Computed values

Crystal & Space group & Case & Functional & Theoretical widest gap in the density of states around E$_{F}$ [eV] & Theoretical energy separation between the highest filled and lowest empty states [eV] \\
\hline
GaInSe$_{2}$ & P$\bar{3}$m1 & at a (0001) biaxial strain of -1.2% & PBEsol+D3(BJ) & 0.614 & 0.614 \\